DFT results

Calculations on an In atom (with a share of the trapped electrons; neighbours O at 2.06, 2.09 and 2.24 Å; nearest metal Ga at 2.66 Å; 3.84 Å from the defect) at an O vacancy holding one H (charge -1; as H on metal; the missing O was bonded to 2 In and 1 Ga; nearest metals Ga at 1.7 Å, In at 2.1 Å, Zn at 2.7 Å, In at 3.4 Å and Zn at 3.5 Å) in amorphous In-Ga-Zn oxide (In:Ga:Zn = 4:2:3) with HSE06 ΔSCF on r²SCAN geometries (remark: not checked against measurements; a learned potential made the glass; it may ionize in a larger cell; metals trap two of the electrons, and in HSE06 such forms are almost never as stable as charge +1; includes a lasting rearrangement of the glass; without the cell's charged background, about 0.2 eV higher per unit of positive charge) yield a ΔE$_B$(In 3d) with respect to the pristine-film In average of -0.62 eV.

With LAK ΔSCF on r²SCAN geometries, we obtain for an In atom (with a share of the trapped electrons; neighbours O at 2.09, 2.19, 2.29 and 2.38 Å; nearest metal In at 2.87 Å; 1.55 Å from the defect) at an O vacancy (charge 0; the missing O was bonded to 2 In and 1 Ga; nearest metals In at 1.6 Å, In at 1.8 Å, Ga at 2.2 Å, Ga at 3.6 Å and Ga at 3.7 Å) in amorphous oxide of In and Ga in the atomic ratio 1:1 (remark: not checked against measurements; a learned potential made the glass) a ΔE$_B$(In 3d) with respect to the pristine-film In average of -0.61 eV.

With LAK ΔSCF on r²SCAN geometries, we obtain for an In atom (with a share of the trapped electrons; neighbours O at 2.09, 2.22, 2.25 and 2.47 Å; nearest metal Zn at 2.91 Å; 3.88 Å from the defect) at an O vacancy holding one H (charge -1; as H on metal; the missing O was bonded to 1 In and 3 Zn; nearest metals Zn at 2.0 Å, Zn at 2.1 Å, Zn at 2.4 Å, In at 2.5 Å and Zn at 3.1 Å) in amorphous oxide of In and Zn in the atomic ratio 1:3 (remark: not checked against measurements; a learned potential made the glass; it may ionize in a larger cell; metals trap two of the electrons, and in HSE06 such forms are almost never as stable as charge +1; includes a lasting rearrangement of the glass; without the cell's charged background, about 0.2 eV higher per unit of positive charge) a ΔE$_B$(In 3d) with respect to the pristine-film In average of -0.71 eV.

Calculations on an In atom (with a share of the trapped electrons; neighbours O at 2.05, 2.13, 2.26 and 2.32 Å; nearest metal In at 2.76 Å; 2.5 Å from the defect) at interstitial H (charge -1; as a hydroxyl; nearest metals In at 2.5 Å, In at 2.5 Å, In at 2.8 Å, Zn at 2.8 Å and In at 3.0 Å) in a-InGaZnO$_4$ obtained at a quenching rate of 270 K ps⁻¹ with LAK ΔSCF on r²SCAN geometries (remark: not checked against measurements; a learned potential made the glass; metals trap two of the electrons, and in HSE06 such forms are almost never as stable as charge +1; without the cell's charged background, about 0.2 eV higher per unit of positive charge) yield a ΔE$_B$(In 3d) with respect to the pristine-film In average of -0.44 eV.

Calculations on an In atom (with a share of the trapped electrons; neighbours O at 2.10, 2.11, 2.16 and 2.29 Å; nearest metal In at 3.20 Å; 2.28 Å from the defect) at an O vacancy (charge 0; the missing O was bonded to 3 In; nearest metals In at 1.8 Å, In at 2.3 Å, In at 2.3 Å, In at 3.1 Å and In at 3.6 Å) in amorphous In-Ga-Zn oxide (In:Ga:Zn = 10:1:1) with LAK ΔSCF on r²SCAN geometries (remark: not checked against measurements; a learned potential made the glass; it may ionize in a larger cell) yield a ΔE$_B$(In 3d) with respect to the pristine-film In average of -0.30 eV.

With r²SCAN ΔSCF, we obtain for an In atom (neighbours O at 2.08, 2.09, 2.11, 2.13 and 2.16 Å; nearest metal Zn at 3.12 Å; 2.65 Å from the defect) at interstitial H (charge +1; as a hydroxyl; nearest metals Zn at 2.4 Å, In at 2.5 Å, Zn at 2.6 Å, In at 2.7 Å and Zn at 2.7 Å) in amorphous oxide of In and Zn in the atomic ratio 1:1 (remark: not checked against measurements; a learned potential made the glass; includes a lasting rearrangement of the glass; without the cell's charged background, about 0.2 eV higher per unit of positive charge) a ΔE$_B$(In 3d) with respect to the pristine-film In average of 0.20 eV.

Calculations on an In atom (bonded to 3 O at 2.09 to 2.35 Å and 2 As at 2.66 to 2.84 Å; 0.2 Å into the In0.5Ga0.5As from the interface) in a stack of Al2O3 on cation-terminated In0.5Ga0.5As(001) with HSE06 ΔSCF (remark: atoms' shifts narrowly missed their lab check; one small model of the interface; the alloy is an ordered stand-in) yield an In 3d binding energy shift relative to the average inside the In$_{0.5}$Ga$_{0.5}$As layer of 0.43 eV.

With HSE06 ΔSCF, we obtain for an In atom (bonded to 4 O at 1.95 to 2.20 Å; 3.1 Å from the defect's centre; 0.7 Å into the amorphous SiO2 from the interface) at an O vacancy with added H (charge +3; 1.2 Å into the amorphous InGaZnO4 from the interface) in a stack of amorphous SiO$_2$/amorphous InGaZnO$_4$ heterostructure (remark: atoms' shifts narrowly missed their lab check; one small model of the interface; includes a wider rearrangement of the stack; atoms move off their sites; the passivant doesn't stay bonded at the defect; includes this model's interface dipole) a core-level shift (CLS) of In 3d from its mean binding energy inside the pristine (defect-free) amorphous InGaZnO$_4$ of 1.92 eV.

Calculations on an In atom (with a share of the trapped electrons; neighbours O at 2.06, 2.07, 2.26 and 2.32 Å; nearest metal In at 2.92 Å; 5.35 Å from the defect) at interstitial H (charge -1; as a hydroxyl; nearest metals In at 2.5 Å, In at 2.6 Å, In at 2.6 Å, Ga at 2.9 Å and In at 3.0 Å) in amorphous In-Ga-Zn-O (In:Ga:Zn = 1:2:1) with HSE06 ΔSCF on r²SCAN geometries (remark: not checked against measurements; a learned potential made the glass; it may ionize in a larger cell; metals trap two of the electrons, and in HSE06 such forms are almost never as stable as charge +1; includes a lasting rearrangement of the glass; without the cell's charged background, about 0.2 eV higher per unit of positive charge) yield a ΔE$_B$(In 3d) with respect to the pristine-film In average of -0.29 eV.

Calculations on an In atom (with a share of the trapped electrons; neighbours O at 2.04, 2.06, 2.08 and 2.13 Å; nearest metal In at 3.02 Å; 2.73 Å from the defect) at an O vacancy (charge 0; the missing O was bonded to 3 In and 1 Zn; nearest metals In at 1.8 Å, Zn at 2.4 Å, In at 2.6 Å, In at 2.7 Å and In at 3.0 Å) in amorphous oxide of In and Zn in the atomic ratio 5:1 with HSE06 ΔSCF on r²SCAN geometries (remark: not checked against measurements; a learned potential made the glass; it may ionize in a larger cell) yield a ΔE$_B$(In 3d) with respect to the pristine-film In average of 0.36 eV.

With LAK ΔSCF on r²SCAN geometries, we obtain for an In atom (with a share of the trapped electrons; neighbours O at 2.11, 2.17, 2.20 and 2.21 Å; nearest metal In at 2.86 Å; 3.76 Å from the defect) at an O vacancy holding one H (charge -1; as H on metal; the missing O was bonded to 1 In and 2 Ga; nearest metals Ga at 1.9 Å, In at 2.0 Å, Ga at 2.7 Å, Zn at 3.1 Å and Zn at 3.3 Å) in amorphous In-Ga-Zn-O (In:Ga:Zn = 2:1:1) (remark: not checked against measurements; a learned potential made the glass; it may ionize in a larger cell; metals trap two of the electrons, and in HSE06 such forms are almost never as stable as charge +1; without the cell's charged background, about 0.2 eV higher per unit of positive charge) a ΔE$_B$(In 3d) with respect to the pristine-film In average of -0.63 eV.

With HSE06 ΔSCF on r²SCAN geometries, we obtain for an In atom (with a share of the trapped electrons; neighbours O at 2.16, 2.26, 2.29 and 2.44 Å; nearest metal Ga at 2.71 Å; 1.89 Å from the defect) at an O vacancy (charge 0; the missing O was bonded to 1 In and 2 Ga; nearest metals Ga at 1.5 Å, In at 1.9 Å, Ga at 2.4 Å, Ga at 2.7 Å and Ga at 3.5 Å) in amorphous oxide of In and Ga in the atomic ratio 3:1 (remark: not checked against measurements; a learned potential made the glass) a ΔE$_B$(In 3d) with respect to the pristine-film In average of -0.33 eV.